With HSE06, we obtain for Cd on Si's site in diamond cubic Si in Fd-3m (charge -1, spin 1/2, about Cs symmetry, nucleus: Si with 3 Si at 2.32 to 2.35 Å and 1 Cd at 2.49 Å, 4.07 Å from the atom with the most spin, mean of 2 alike) (remark: sensitive to the k-mesh; the isotropic part lacks core polarization) an eigenvalue of A(²⁹Si) closest to zero of -6.14 MHz, an intermediate-magnitude principal value of the ²⁹Si hyperfine tensor of -6.61 MHz and a largest-magnitude principal component of A(²⁹Si) of -22.3 MHz.

With HSE06, we obtain for a N dopant on a C site complexed with the C vacancy in 4H-SiC (4H polytype, charge 0, spin 1/2, on the hexagonal site of C and the quasi-cubic site of C, about Cs symmetry, nucleus: Si with 4 C at 1.87 to 1.90 Å, 3.06 Å from the atom with the most spin, mean of 2 alike) (remark: rough, as it's sensitive to the k-mesh; the isotropic part lacks core polarization) an eigenvalue of A(²⁹Si) closest to zero of -2.74 MHz, an intermediate-magnitude principal value of the ²⁹Si hyperfine tensor of -3.13 MHz and a largest-magnitude principal component of A(²⁹Si) of -10.3 MHz.